Computed values

We ran rev-vdW-DF2 on the reaction 5 TiCpCl3(g) + 63/2 SiH2I2(g) → Ti5Si3(s) + 5 CpH(g) + 21 SiHI3(g) + 15/2 SiCl2(g) + 37/2 H2(g) (remark: this method missed its lab check, putting depositions too far uphill) and found that its reaction energy from total electronic energies is 15.70 eV, its Gibbs reaction energy at 200 °C, all gases at 1 bar each is 6.56 eV, its Gibbs reaction energy at 300 °C, all gases at 1 bar each is 4.84 eV and its Gibbs reaction energy at 400 °C, all gases at 1 bar each is 3.08 eV.
We ran optB88-vdW//rev-vdW-DF2 on the reaction Ir(CH2CHCH2)(CO)3(g) → Ir(s) + 3/2 C2H2(g) + 3 CO(g) + H2(g) (remark: this method missed its lab check, putting depositions too far uphill) and found that its reaction energy from total electronic energies is 5.16 eV, its Gibbs reaction energy at 200 °C, all gases at 1 bar each is 1.66 eV, its Gibbs reaction energy at 300 °C, all gases at 1 bar each is 1.04 eV and its Gibbs reaction energy at 400 °C, all gases at 1 bar each is 0.41 eV.
We ran r2SCAN+rVV10//rev-vdW-DF2 on the reaction 13/3 Al(CH3)3(g) + ZrF4(g) → ZrAl3(s) + 4/3 AlF3(g) + 13/2 C2H6(g) (remark: this method missed its lab check, putting depositions too far uphill) and found that its reaction energy from total electronic energies is -4.81 eV, its Gibbs reaction energy at 200 °C, all gases at 1 bar each is -4.24 eV, its Gibbs reaction energy at 300 °C, all gases at 1 bar each is -4.22 eV and its Gibbs reaction energy at 400 °C, all gases at 1 bar each is -4.18 eV.
When the reaction Ti(C6H6)2(g) + 3 AlH3(N(CH3)3)(g) → Al3Ti(s) + C6H6(g) + 3 N(CH3)3(g) + CH3CH2CH3(g) + 5/4 C2H4(g) + 1/2 CH4(g) is calculated with r2SCAN+rVV10//rev-vdW-DF2 (remark: this method missed its lab check, putting depositions too far uphill), the reaction energy from total electronic energies is -3.93 eV, the Gibbs reaction energy at 200 °C, all gases at 1 bar each is -5.18 eV, the Gibbs reaction energy at 300 °C, all gases at 1 bar each is -5.56 eV and the Gibbs reaction energy at 400 °C, all gases at 1 bar each is -5.93 eV.
We ran RPBE//rev-vdW-DF2 on the reaction 2 MoOCl4(g) + B2H6(g) → Mo(s) + MoO2Cl2(g) + 2 BCl3(g) + 3 H2(g) (remark: this method missed its lab check, putting depositions too far uphill) and found that its reaction energy from total electronic energies is -1.72 eV, its Gibbs reaction energy at 200 °C, all gases at 1 bar each is -3.86 eV, its Gibbs reaction energy at 300 °C, all gases at 1 bar each is -4.22 eV and its Gibbs reaction energy at 400 °C, all gases at 1 bar each is -4.59 eV.
We ran r2SCAN+rVV10//rev-vdW-DF2 on the reaction 7/3 Ti(C6H6)2(g) + 7 SiH2Cl2(g) → TiSi2(s) + 4/3 TiCl3(g) + 7/3 C6H6(g) + 5 SiCl2(g) + 7 C2H2(g) + 7 H2(g) (remark: this method missed its lab check, putting depositions too far uphill) and found that its reaction energy from total electronic energies is 23.92 eV, its Gibbs reaction energy at 200 °C, all gases at 1 bar each is 13.08 eV, its Gibbs reaction energy at 300 °C, all gases at 1 bar each is 11.05 eV and its Gibbs reaction energy at 400 °C, all gases at 1 bar each is 9.02 eV.
We ran RPBE//rev-vdW-DF2 on the reaction 1/2 [Cu(Me-amd)]2(g) + 5/2 H2O2(g) → Cu(s) + CH3NC(CH3)NCO(g) + 4 H2O(g) (Me-amd: N,N'-dimethylacetamidinate) (remark: this method missed its lab check, putting depositions too far uphill) and found that its reaction energy from total electronic energies is -7.54 eV, its Gibbs reaction energy at 200 °C, all gases at 1 bar each is -9.15 eV, its Gibbs reaction energy at 300 °C, all gases at 1 bar each is -9.46 eV and its Gibbs reaction energy at 400 °C, all gases at 1 bar each is -9.76 eV.
When the reaction 5 Mo(C6H6)2(g) + 3 SiH4(g) → Mo5Si3(s) + 10 C6H6(g) + 6 H2(g) is calculated with optB88-vdW//rev-vdW-DF2 (remark: this method missed its lab check, putting depositions too far uphill), the reaction energy from total electronic energies is -10.87 eV, the Gibbs reaction energy at 200 °C, all gases at 1 bar each is -16.25 eV, the Gibbs reaction energy at 300 °C, all gases at 1 bar each is -17.34 eV and the Gibbs reaction energy at 400 °C, all gases at 1 bar each is -18.43 eV.
When the reaction Pt(MeCp)(CH3)3(g) + 13 O2(g) → Pt(s) + 9 CO2(g) + 8 H2O(g) is calculated with r2SCAN+rVV10//rev-vdW-DF2 (remark: this method missed its lab check, putting depositions too far uphill), the reaction energy from total electronic energies is -54.46 eV, the Gibbs reaction energy at 200 °C, all gases at 1 bar each is -55.62 eV, the Gibbs reaction energy at 300 °C, all gases at 1 bar each is -55.94 eV and the Gibbs reaction energy at 400 °C, all gases at 1 bar each is -56.26 eV.
When the reaction Ru(tmm)(CO)3(g) + 4 H2O(g) → Ru(s) + 7 CO(g) + 7 H2(g) (tmm: trimethylenemethane) is calculated with rev-vdW-DF2 (remark: this method missed its lab check, putting depositions too far uphill), the reaction energy from total electronic energies is 8.99 eV, the Gibbs reaction energy at 200 °C, all gases at 1 bar each is 1.59 eV, the Gibbs reaction energy at 300 °C, all gases at 1 bar each is 0.39 eV and the Gibbs reaction energy at 400 °C, all gases at 1 bar each is -0.82 eV.
We ran rev-vdW-DF2 on the reaction Ni(acac)2(g) + 21/5 chd(g) → Ni(s) + 21/5 C6H6(g) + 3 C2H4(g) + 4 CO(g) + 26/5 H2(g) (acac: acetylacetonate, chd: 1,3-cyclohexadiene) (remark: this method missed its lab check, putting depositions too far uphill) and found that its reaction energy from total electronic energies is 6.13 eV, its Gibbs reaction energy at 200 °C, all gases at 1 bar each is -2.89 eV, its Gibbs reaction energy at 300 °C, all gases at 1 bar each is -4.44 eV and its Gibbs reaction energy at 400 °C, all gases at 1 bar each is -6.00 eV.
When the reaction TiCpCl3(g) + 7/4 N2H4(g) → TiN(s) + CpH(g) + 3/4 N2(g) + 3 HCl(g) + NH3(g) is calculated with r2SCAN+rVV10//rev-vdW-DF2 (remark: this method missed its lab check, putting depositions too far uphill), the reaction energy from total electronic energies is 0.02 eV, the Gibbs reaction energy at 200 °C, all gases at 1 bar each is -2.35 eV, the Gibbs reaction energy at 300 °C, all gases at 1 bar each is -2.75 eV and the Gibbs reaction energy at 400 °C, all gases at 1 bar each is -3.14 eV.